DFT results

Within DFT-LDA, F substituting for O (site 3 of 3) in Mg4ZnO5 [R-3m] (1 in 20) (remark: doubtful: it includes the strain energy of another functional's geometry) is found to have a ΔE_sub of 1.38 eV. The Cd(Sn) defect in Li2AgSn [Fm-3m] (1-in-8 replacement) was studied in MACE-MPA-0 (machine-learned potential), where its ΔE_sub equals 0.31 eV. Within PBE+D3(BJ), the Nb(Ti) defect in TiMoS3Se [P3m1] (1-in-4 replacement) is found to have a ΔE_sub of 0.56 eV. Within PET-OMat-S (machine-learned potential), Zr substituting for Sc in Na3ScCl6 [P21/c] (1 in 4) is found to have a ΔE_sub of 1.55 eV. Within PBE+D3(BJ), the Br(Se) defect (next to 3 W) in WMoSe2Te2 [P3m1] (1-in-8 replacement) is found to have a ΔE_sub of 1.10 eV. Within DFT-LDA, the W(Mo) defect in NbMoN2 [P-6m2] (1-in-9 replacement) (remark: doubtful: it includes the strain energy of another functional's geometry) is found to have a ΔE_sub of 0.36 eV. Al substituting for Cd in CdZn5STe5 [P3m1] (1 in 4) was studied in DFT (PBEsol), where its ΔE_sub equals 0.61 eV. Within DFT (PBEsol), the N(C) defect (site 2 of 2) in Si2CGe [P3m1] (1-in-8 replacement) is found to have a ΔE_sub of -0.36 eV. Within PBEsol+D3(BJ), the Cl(C) defect in LaB4C2 [Amm2] (1-in-8 replacement) (remark: doubtful: it includes the strain energy of another functional's geometry) is found to have a ΔE_sub of 1.64 eV. Within DFT (PBE), the Ba(K) defect in ordered Rb0.5K0.5H [R-3m] (1-in-7 replacement) is found to have a ΔE_sub of 0.34 eV. Within MACE-MPA-0 (machine-learned potential), I substituting for S in CdBe3SSe3 [R3m] (1 in 4) is found to have a ΔE_sub of 1.79 eV. Within DFT (PBE), the Si(Ga) defect in InGaAsSb [P3m1] (1-in-9 replacement) is found to have a ΔE_sub of 1.22 eV.